With LAK on r2SCAN geometries, we obtain for an O atom (bonded to 1 In, 1 Ga and 2 Zn at 1.85 to 2.18 Å) in non-crystalline InGaZnO4 (defect-free, melt-quenched sample 6) (remark: such values missed their lab check; a learned potential made the glass) a quadrupole coupling C_Q of ¹⁷O of -2.42 MHz.